Simulation summary

Co4Ni3 [P6_3/m, no. 176] by DFT-r2SCAN => ⟨V_Bader⟩(Co) 10.5 Å^3, ⟨V_Bader⟩(Ni) 10.7 Å^3
MnTa3S8 [P6_3mc, no. 186] by DFT-r2SCAN => ⟨V_Bader⟩(Mn) 10.7 Å^3, ⟨V_Bader⟩(Ta) 12.0 Å^3, ⟨V_Bader⟩(S) 24.6 Å^3
MnPt4Zn3 [I4/mmm, no. 139] by DFT-r2SCAN => ⟨V_Bader⟩(Mn) 9.9 Å^3, ⟨V_Bader⟩(Pt) 18.5 Å^3, ⟨V_Bader⟩(Zn) 10.2 Å^3
Fr2SnAs2S6 [P-3m1] by r²SCAN+rVV10 => ⟨V_Bader⟩(Fr) 40.0 Å^3, ⟨V_Bader⟩(Sn) 15.2 Å^3, ⟨V_Bader⟩(As) 20.8 Å^3, ⟨V_Bader⟩(S) 29.5 Å^3